First-principles data

r2SCAN on HSE06 geometries run on Si, (C_i–H_i) defect complex, charge 0, spin 1/2, about C1 symmetry, nucleus: Si with 1 C at 1.91 Å and 3 Si at 2.32 to 2.44 Å, 2.77 Å from the atom with the most spin (remark: the isotropic part lacks core polarization) finished: Si-29 contact hyperfine constant = -39.6 MHz, ²⁹Si anisotropic HFCC A_aniso (A∥ = A_iso + 2A_aniso) = -1.38 MHz